Calculated properties

According to ωB97M-V/SMD//B3LYP-D4, the fourth transition state in the aqueous cleavage of the Si-O bond of SiF3-OGa(OH)2(H2O) (a cluster model of a silicate of Ga) by H3PO4 (3 further explicit waters, etchant at 1 mol/L, associative path; at this point: 2 H transfers) has a Wiberg index of the scissile Si–O bond to the leaving group of 0.46, an IAO charge on the central Si atom of 1.94 e and a charge of the departing O atom in the intrinsic atomic orbital basis of -0.82 e.
At the ωB97M-V/SMD//B3LYP-D4 level, the intermediate in the aqueous cleavage of the Si-O bond of Si(OH)F2-OSiH3 (a cluster model of SiO2) by acid hydrolysis with H3O⁺ (no further explicit waters, etchant at 1 mol/L, associative path; at this point: adduct) shows a Wiberg index of the scissile Si–O bond to the leaving group of 0.44, an IAO charge on the central Si atom of 2.04 e and a charge of the departing O atom in the intrinsic atomic orbital basis of -0.80 e.
According to ωB97M-V/SMD//B3LYP-D4, SiF3-OSiH3 (SiO2 cluster model) + H2O at TS1 of aqueous Si-O bond cleavage (no further explicit waters, etchant at 1 mol/L, associative path; at this point: Si-O forms) has a Wiberg index of the scissile Si–O bond to the leaving group of 0.77, an IAO charge on the central Si atom of 2.09 e, a charge of the departing O atom in the intrinsic atomic orbital basis of -1.02 e and a Si-O WBO (bond being formed) of 0.20.
According to ωB97M-V/SMD//B3LYP-D4, the third transition state (TS3) in the mechanism by which HF breaks the Si–O bond of Si(OH)2F-OSi(OH)3 (a cluster representing SiO2) in water (6 further explicit waters, etchant at 1 mol/L, associative path; at this point: Si-O breaks) has a Wiberg index of the scissile Si–O bond to the leaving group of 0.23, an IAO charge on the central Si atom of 2.01 e and a charge of the departing O atom in the intrinsic atomic orbital basis of -0.88 e.
According to ωB97M-V/SMD//B3LYP-D4, the first transition state in the aqueous cleavage of the Si-O bond of Si(CH3)(OH)2-OSiH3 (a cluster model of a low-k organosilicate) by water (6 further explicit waters, in pure water, associative path; at this point: Si-O forms and 2 H transfers) has a Wiberg index of the scissile Si–O bond to the leaving group of 0.49, an IAO charge on the central Si atom of 1.76 e, a charge of the departing O atom in the intrinsic atomic orbital basis of -1.01 e and a Si-O WBO (bond being formed) of 0.50.
According to ωB97M-V/SMD//B3LYP-D4, the second transition-state structure for breaking the Si-O bond between Si(OH)F2 and OSiH3 in a SiO2 cluster model through acid hydrolysis by H3O⁺ in aqueous solution (2 further explicit waters, etchant at 1 mol/L, associative path; at this point: H transfer) has a Wiberg index of the scissile Si–O bond to the leaving group of 0.47, an IAO charge on the central Si atom of 2.01 e and a charge of the departing O atom in the intrinsic atomic orbital basis of -0.89 e.
According to ωB97M-V/SMD//B3LYP-D4, the fourth transition state in the aqueous cleavage of the Si-O bond of SiF3-OAl(OH)2(H2O) (a cluster model of a silicate of Al) by water (helped by H3PO4) (3 further explicit waters, etchant at 1 mol/L, associative path; at this point: Si-O breaks) has a Wiberg index of the scissile Si–O bond to the leaving group of 0.17, an IAO charge on the central Si atom of 1.97 e and a charge of the departing O atom in the intrinsic atomic orbital basis of -0.86 e.
At the ωB97M-V/SMD//B3LYP-D4 level, transition state 2 of the Si(OSiH3)(OH)2-OSiH3 + HF2⁻ reaction in aqueous solution (Si–O scission, cluster model of SiO2) (no further explicit waters, etchant at 1 mol/L, associative path; at this point: Si-O breaks and H transfer) shows a Wiberg index of the scissile Si–O bond to the leaving group of 0.25, an IAO charge on the central Si atom of 1.94 e and a charge of the departing O atom in the intrinsic atomic orbital basis of -0.91 e.
At the ωB97M-V/SMD//B3LYP-D4 level, the first transition state in the aqueous cleavage of the Si-O bond of Si(CH3)2(OH)-OSiH3 (a cluster model of a low-k organosilicate) by HF2⁻ with NH4⁺ (3 further explicit waters, etchant at 1 mol/L, its parts already together, associative path; at this point: Si-F forms) shows a Wiberg index of the scissile Si–O bond to the leaving group of 0.57, an IAO charge on the central Si atom of 1.69 e, a charge of the departing O atom in the intrinsic atomic orbital basis of -1.01 e and a Si-F WBO (bond being formed) of 0.23.
According to ωB97M-V/SMD//B3LYP-D4, the second intermediate in the aqueous cleavage of the Si-O bond of Si(NH2)(OH)2-OSiH3 (a cluster model of silicon oxynitride) by OH⁻ with N(CH3)4⁺ (3 further explicit waters, etchant at 1 mol/L, its parts already together, associative path; at this point: adduct) has a Wiberg index of the scissile Si–O bond to the leaving group of 0.57, an IAO charge on the central Si atom of 1.84 e and a charge of the departing O atom in the intrinsic atomic orbital basis of -1.04 e.
At the ωB97M-V/SMD//B3LYP-D4 level, the second transition state in the aqueous cleavage of the Si-O bond of Si(OH)3-OGe(OH)3 (a cluster model of SiGe's oxide) by HF with HCl (3 further explicit waters, etchant at 1 mol/L, its parts already together, associative path; at this point: H transfer) shows a Wiberg index of the scissile Si–O bond to the leaving group of 0.42, an IAO charge on the central Si atom of 1.93 e and a charge of the departing O atom in the intrinsic atomic orbital basis of -0.86 e.
According to ωB97M-V/SMD//B3LYP-D4, the second transition state of Si-O bond breaking during aqueous etching of SiO2 with H3PO4 (modeled by the Si(OSiH3)(OH)2-OSiH3 cluster) (6 further explicit waters, etchant at 1 mol/L, associative path; at this point: H transfer) has a Wiberg index of the scissile Si–O bond to the leaving group of 0.43, an IAO charge on the central Si atom of 1.86 e and a charge of the departing O atom in the intrinsic atomic orbital basis of -0.89 e.
According to ωB97M-V/SMD//B3LYP-D4, the third intermediate in the aqueous cleavage of the Si-O bond of SiF3-OTi(OH)3 (a cluster model of a silicate of Ti) by HF (3 further explicit waters, etchant at 1 mol/L, associative path; at this point: adduct) has a Wiberg index of the scissile Si–O bond to the leaving group of 0.47, an IAO charge on the central Si atom of 1.99 e and a charge of the departing O atom in the intrinsic atomic orbital basis of -0.80 e.
According to ωB97M-V/SMD//B3LYP-D4, the second transition state in the aqueous cleavage of the Si-O bond of SiF3-OHf(OH)3 (a cluster model of a silicate of Hf) by F⁻ (3 further explicit waters, etchant at 1 mol/L, associative path; at this point: 2 H transfers) has a Wiberg index of the scissile Si–O bond to the leaving group of 0.73, an IAO charge on the central Si atom of 2.03 e and a charge of the departing O atom in the intrinsic atomic orbital basis of -0.95 e.
At the ωB97M-V/SMD//B3LYP-D4 level, the first transition state in the aqueous cleavage of the Si-O bond of Si(OH)2-O in the ring Si(OH)2O(SiH2O)4 (a cluster model of SiO2) by F⁻ with NH4⁺ (3 further explicit waters, etchant at 1 mol/L, its parts already together, associative path; at this point: Si-F forms) shows a Wiberg index of the scissile Si–O bond to the leaving group of 0.62, an IAO charge on the central Si atom of 1.90 e, a charge of the departing O atom in the intrinsic atomic orbital basis of -1.03 e and a Si-F WBO (bond being formed) of 0.21.
At the ωB97M-V/SMD//B3LYP-D4 level, aqueous NH3 + Si(OSiH3)3-OH (SiO2 cluster model), fourth transition state of Si-O bond cleavage (3 further explicit waters, etchant at 1 mol/L, associative path; at this point: Si-O breaks) shows a Wiberg index of the scissile Si–O bond to the leaving group of 0.24.